| crystal | method | remark | activation barrier from the adsorbed reactant [eV] |
|---|---|---|---|
| the reaction SiH2F* → SiHF* + H* on Mo(110) | RPBE//rev-vdW-DF2 | - | 0.14 |
| transfer of CH2CHCH2 from adsorbed Ru(CH2CHCH2) to the Ru(0001) surface, leaving a Ru adatom | optB88-vdW//rev-vdW-DF2 | the same calculation in rev-vdW-DF2 missed its lab check | 0.56 |